Computed values

crystal, space group, functional, energy of mixing from SnS2 and HfS2 in the Fd-3m structure [meV/atom]
Hf3SnS8, No. 166, PBEsol, 46.89